Calculated properties

| Compound | Space group | System | Theory | Remark | Result |
|---|---|---|---|---|---|
| triclinic Ga₄Al₄AsSb₇ | #1 | neutral V(Al) center (site 3 of 4), 32-atom supercell | HSE06 | - | computed widest gap in the density of states around EF 0.569 eV; computed highest occupied to lowest unoccupied eigenvalue gap 0.000 eV |
| Mg4Rh2Ag3 | P-3m1 | neutral Ag-on-Rh antisite, 36-atom cell | HSE06 | - | density of states N(E) averaged over approximately EF ± 0.4 eV 0.229 states/eV per atom |
| monoclinic PbCd₅S₃Se₃ | #8 | neutral V(Cd) center (site 3 of 5), 36-atom supercell | PBEsol | doubtful: the moment doesn't fit the electron count, so bands are partly filled on this k-mesh | computed widest gap in the density of states around EF 0.588 eV; computed highest occupied to lowest unoccupied eigenvalue gap 0.000 eV |
| orthorhombic HfTi₂GeO₈ | #25 | - | r2SCAN+D3(BJ) | - | computed widest gap in the density of states around EF 2.310 eV; computed highest occupied to lowest unoccupied eigenvalue gap 2.310 eV |
| monoclinic zirconium tantalum tungsten carbide (Zr₂Ta₂WC₅) | #8 | Al(Zr) center (site 2 of 2), 1 out of 6 | r2SCAN+SOC | doubtful: it includes the strain energy of another functional's geometry | substitution energy E_sub 2.89 eV |
| CaYNi2As2 | P-3m1 | neutral As vacancy, 24-atom cell | HSE06 | - | density of states N(E) averaged over approximately EF ± 0.4 eV 0.317 states/eV per atom |
| monoclinic Cr-Ga compound Cr₃Ga₄ | #12 | vanadium incorporated on the Cr sublattice (next to 5 Cr and 7 Ga), 1 out of 18 | r2SCAN | - | density of states N(E) averaged over approximately EF ± 0.4 eV 0.636 states/eV per atom |
| tetragonal Mg-Ag-Cu compound MgAg₂Cu | #119 | (100) slab, film thickness 7.9 Å | PBEsol | - | E_vac − EF 4.06 eV |
| monoclinic strontium scandium copper telluride (SrScCuTe₃) | #11 | neutral Te(Cu) center, 24-atom host supercell, chemical potentials taken from the elemental phases | HSE06 | doubtful: it includes the strain energy of another functional's geometry | E_form 1.73 eV |
| monoclinic vanadium aluminum oxide (VAlO₃) | #11 | (100) slab, film thickness 14.7 Å | HSE06 | not the ground state | magnetic moment per atom 0.40 Bohr magnetons per atom |
| tetragonal Ta-Zn-Ga compound TaZn₂Ga₄ | #139 | neutral V(Ta) center, 28-atom supercell | HISS | - | density of states N(E) averaged over approximately EF ± 0.4 eV 0.160 states/eV per atom |
| Pt5Pd2Zn | C2/m | neutral Zn vacancy, 32-atom cell | r2SCAN | - | density of states N(E) averaged over approximately EF ± 0.4 eV 0.992 states/eV per atom |
| tetragonal magnesium gallium tin arsenide (MgGa₂SnAs₄) | #121 | Tl(Ga) center, 1 out of 8 | AM05 | doubtful: it includes the strain energy of another functional's geometry | substitution energy E_sub 0.95 eV |
| cubic potassium sodium rhodium fluoride (K₂NaRhF₆) | #225 | (110) slab, film thickness 5.9 Å | HSE06 | - | ionization potential (IP) 6.47 eV |
| tetragonal Mg-Y compound Mg₅Y | #123 | - | LDA | - | heat of formation -0.04 eV atom⁻¹ |
| monoclinic Pd₈Te₇Cl | #8 | short dopant–dopant distance | PBEsol | - | density of states N(E) averaged over approximately EF ± 0.4 eV 0.515 states/eV per atom |
| Rh3BSn | I4/mcm | - | PET-OMAD-S (machine-learned potential) | - | lowest zone-centre optic mode frequency (negative when imaginary) 74.81 cm⁻¹ |
| Ta2N | P-31m | (10-11) surface, 6.7 Å film | r2SCAN | - | E_vac − EF 3.62 eV |
| hexagonal Mg-Ga compound Mg₂Ga | #194 | (0001) slab, film thickness 7.2 Å | HSE12 | doubtful | density of states N(E) averaged over approximately EF ± 0.2 eV 0.414 states/eV per atom |
| perovskite MnTiO₃ | - | (100) slab, film thickness 10.6 Å | HSE06 | not the ground state | electron affinity (EA) 2.92 eV |
| orthorhombic Ta-Rh-Ni compound Ta₂Rh₃Ni₃ | #47 | neutral Ni(Rh) center (site 1 of 3), 32-atom host supercell, chemical potentials taken from the elemental phases | PBEsol | - | E_form 0.43 eV |
| rhombohedral ordered InP₀.₂₅Sb₀.₇₅ | #160 | - | HSE06 | - | computed E_gap 0.00 eV |
| orthorhombic CdZn₄S₃Te₂ | #44 | (100) slab, film thickness 8.1 Å | HSE06 | - | mean nearest-neighbor separation 2.392 angstrom; slab thickness between the outermost nuclei 7.493 angstrom; shortest interatomic distance 2.286 angstrom |
| PtGaGe | F-43m | (110) surface, 10.5 Å film | r2SCAN+SOC | - | surface energy γ 1.09 J m⁻² |
| tetragonal zirconium tantalum carbide (ZrTa₄C₅) | #139 | (110) slab, film thickness 9.0 Å | r2SCAN+SOC | doubtful: it includes the strain energy of another functional's geometry | surface energy γ 1.53 J m⁻² |
| hexagonal Ag-Pd-Sn compound Ag₂PdSn | #187 | - | r2SCAN+SOC | doubtful: it includes the strain energy of another functional's geometry | heat of formation 0.13 eV atom⁻¹ |
| Nb4ZnAlC2 | P-6m2 | neutral Nb vacancy (site 1 of 2), 32-atom cell | PBEsol | - | density of states N(E) averaged over approximately EF ± 0.4 eV 0.434 states/eV per atom |
| hexagonal lithium chloride (LiCl) | #194 | (112̄0) slab, film thickness 10.6 Å | PBEsol | - | electron affinity (EA) 1.85 eV |
| rhombohedral Ru-Rh compound Ru₅Rh | #155 | (101̄0) slab, film thickness 8.1 Å | vdW-DF-C09 | - | computed E_gap 0.00 eV |
| trigonal titanium platinum selenide (TiPt₃Se₈) | #164 | neutral Se(Pt) center (site 2 of 2), 36-atom supercell | HSE06+D3(BJ) | - | density of states N(E) averaged over approximately EF ± 0.4 eV 0.136 states/eV per atom |
| trigonal Y-Pt-Zn compound Y₃PtZn₂ | #164 | - | PBEsol | - | heat of formation -0.65 eV atom⁻¹ |
| NiAgCu2Al6 | Cm | - | PBEsol | - | density of states N(E) averaged over approximately EF ± 0.4 eV 0.247 states/eV per atom |